Formula; Case; Method; Remark; Result
low-density amorphous InGaZnO₄ (mass density 4.75 g/cm³) containing an F_i defect; at a site where it rests at charge -1 as a fluoride ion, with F bonded to In at 2.17 Å, In at 2.25 Å, Fermi level at the conduction band minimum, against ½F2; HSE06; "a learned potential made the glass; not checked against measurements; one site in one model"; defect formation energy E^f[X^q] for q = -1 -3.27 eV
SiO₂ (amorphous, surface OSiMe3: 2.1 nm⁻², surface OH: 2.1 nm⁻²); band of the antisymmetric C-H stretch of CH3 bonded to Si (18 modes per cell), 1.5 nm² cell; PBEsol; "such values missed their lab check in r2SCAN+rVV10; one small patch, and a learned potential made the glass"; harmonic vibrational frequency (intensity-weighted average) 3040 cm^-1
baddeleyite-type hafnia; interstitial H atom complexed with an interstitial N atom, net spin 1 μB at charge +1 and 0 μB at charge 0, in a metastable form at charge 0; HISS; "one charge is never the lowest (negative U); the host also self-traps holes; such barriers missed their lab check, and real ones can be far lower"; "classical hole-capture energy barrier from the crossing of the configuration-coordinate curves, initial charge 0 0.28 eV; E_b (Marcus), hole capture, q = 0 0.20 eV"
clean Si(001)-2×1 with rebonded SB steps; reaction AsH3(g) → AsH2* + H* (dissociative adsorption) at two neighbouring rebonded atoms at a step's foot (bare Si and bare Si), 4.73 nm² cell; rev-vdW-DF2//r2SCAN+rVV10; "not checked against measurements; a structure isn't fully relaxed; its electronic state is in doubt; the steps were kept buckled, though a level form with spins is lower in some methods"; energy of reaction, from isolated reactants to product -2.37 eV
amorphous mixed oxide of indium, gallium and zinc in the atomic proportions 1:1:2; Ga atom (bonded to 4 O at 1.82 to 1.86 Å), defect-free, quenched sample 2; HSE06 on r2SCAN geometries; "such values missed their lab check; a learned potential made the glass"; C_Q(⁷¹Ga) 18.3 MHz
SiH₃Br/Mo(110) adsorption system; -; detailed balance with unit sticking on r2SCAN+rVV10//rev-vdW-DF2; "the same calculation in rev-vdW-DF2 missed its lab check on binding energies; some starts fell apart, so it may be short-lived"; "log10 of the rate constant for desorption in s⁻¹ at 200 °C -14.2; log10 of the rate constant for desorption in s⁻¹ at 300 °C -8.9; log10 of the rate constant for desorption in s⁻¹ at 400 °C -5.1"
CH₃CHC(O)CHCHC/Rh(211) adsorption system; -; rev-vdW-DF2; this method missed its lab check; formation energy taking CH₄(g), H₂O(g) and H₂(g) as reference states 4.94 eV
clean (0001) surface of ruthenium; "reaction Ru(EtCp)2 → C14H17Ru* + H* (by C-H scission; Ru(EtCp)2 = bis(ethylcyclopentadienyl)ruthenium) at a full inhibitor layer of ethanethiol (bound by EtSH → C2H5S* + ½ H2; 6.3 per nm²), 1.57 nm² cell"; r2SCAN+rVV10; an unconfirmed saddle; "reacting C-H distance at the transition state 1.62 Å; reacting H-Ru distance at the transition state 2.11 Å; reacting C-Ru distance at the transition state 2.44 Å"